According to PBEsol, HfRh4Cu2Si (P4/mmm) has a frequency of the lowest Γ-point optical mode (negative values denote imaginary frequencies) of 109.7 cm^-1.
At the SevenNet-0 (machine-learned potential) level, cubic Rh2AgGe (rhodium silver germanide) (Fm-3m, cubic) shows a frequency of the lowest Γ-point optical mode (negative values denote imaginary frequencies) of 108.2 cm^-1.
At the PET-MAD-S 1.6 (machine-learned potential) level, orthorhombic Zr3CuAs (zirconium copper arsenide) (Cmcm, orthorhombic) shows a frequency of the lowest Γ-point optical mode (negative values denote imaginary frequencies) of 32.50 cm^-1.
According to MACE-MPA-0 (machine-learned potential), In3Sn (P63/mmc) has a frequency of the lowest Γ-point optical mode (negative values denote imaginary frequencies) of 15.65 cm^-1.
According to Stillinger-Weber (force field), rhombohedral ordered CdSe0.125Te0.875 (R3m, rhombohedral) has a frequency of the lowest Γ-point optical mode (negative values denote imaginary frequencies) of 19.75 cm^-1.
According to PBEsol, tetragonal YRh2B2C (I4/mmm, tetragonal) (under 5 GPa) has a frequency of the lowest Γ-point optical mode (negative values denote imaginary frequencies) of 111.3 cm^-1.
According to r2SCAN, Cu2HgSiS2Se2 (Fmm2) has a frequency of the lowest Γ-point optical mode (negative values denote imaginary frequencies) of 30.78 cm^-1.
According to MACE-MPA-0 (machine-learned potential), NaBaCdBi (F-43m) has a frequency of the lowest Γ-point optical mode (negative values denote imaginary frequencies) of 50.78 cm^-1.
At the PBEsol level, CuAlSiO4 (I-4) shows a frequency of the lowest Γ-point optical mode (negative values denote imaginary frequencies) of 57.51 cm^-1.
At the SevenNet-0 (machine-learned potential) level, orthorhombic MgSc3O (magnesium scandium oxide) (Cmmm, orthorhombic) shows a frequency of the lowest Γ-point optical mode (negative values denote imaginary frequencies) of 64.78 cm^-1.
According to PET-OMAD-S (machine-learned potential), Ag9Al5Cd (R3) has a frequency of the lowest Γ-point optical mode (negative values denote imaginary frequencies) of -33.94 cm^-1.
According to EAM (force field), cubic Ni-Ag compound Ni3Ag (Pm-3m, cubic) has a frequency of the lowest Γ-point optical mode (negative values denote imaginary frequencies) of 127.0 cm^-1.
At the PBEsol level, Ga7As4Sb3 (R3) shows a frequency of the lowest Γ-point optical mode (negative values denote imaginary frequencies) of 64.37 cm^-1.
According to PET-OMat-S (machine-learned potential), orthorhombic Mo-Au compound Mo4Au (Fmmm, orthorhombic) has a frequency of the lowest Γ-point optical mode (negative values denote imaginary frequencies) of -44.40 cm^-1.
At the r2SCAN+D3(BJ) level, triclinic C20H20F6O4PS12 (P-1, triclinic) shows a frequency of the lowest Γ-point optical mode (negative values denote imaginary frequencies) of 36.29 cm^-1.
At the MACE-MPA-0 (machine-learned potential) level, cubic ScSn2TaO6 (scandium tin tantalum oxide) (Fm-3m, cubic) shows a frequency of the lowest Γ-point optical mode (negative values denote imaginary frequencies) of -183.1 cm^-1.